DFT results

Crystal; Symmetry; System; Theory; Remark; Result
non-crystalline In-Zn oxide of metal composition In:Zn = 1:3; -; O atom (of those within 4 Å) whose 1s level changes most at an O vacancy (charge 0); LAK on r2SCAN geometries; "such values missed their lab check; a learned potential made the glass; most sites may ionize in a larger cell; some sites aren't minima in HSE06; some sites include a lasting rearrangement of the glass"; "mean absolute ¹⁷O NQCC (C_Q) of 27 oxygen sites 2.44 MHz; smallest magnitude of C_Q = e²qQ/h for ¹⁷O among 27 sites 0.77 MHz; ¹⁷O C_Q magnitude (max of 27 sites) 3.91 MHz; 1σ width of the distribution of oxygen-17 quadrupolar coupling (C_Q) magnitudes over 27 sites 0.71 MHz; mean magnitude of the ¹⁷O quadrupolar coupling constant C_Q over the 3 sites coordinated by 2 In and 2 Zn 3.08 MHz; mean magnitude of the ¹⁷O quadrupolar coupling constant C_Q over the 4 sites coordinated by 3 In and 1 Zn 2.60 MHz"
W2C; P-31m, No. 162; Re_i center; r²SCAN; not checked against measurements; solution energy of Re relative to bulk Re 6.19 eV
La on Mo's site in amorphous MoN; -; mean over sites; r²SCAN; a learned potential made the glass; "Bader effective charge of La, positive for electron loss 1.60 e; V_Bader(La) 17.2 Å^3; on-site magnetic moment of La 0 μB; shortest interatomic distance from La 2.32 angstrom"
ZnS; F-43m; P on S's site at the perfect screw dislocation, Burgers vector 1/2⟨110⟩, line along ⟨110⟩, core structure: shuffle set, in the middle of a six-membered ring, one defect per 15.2 Å of line; r²SCAN; not checked against measurements; "charge transition level ε(+1/-1) at the dislocation core, relative to the bulk VBM 0.82 eV; charge transition level ε(0/-1) in the bulk, relative to the VBM 0.46 eV"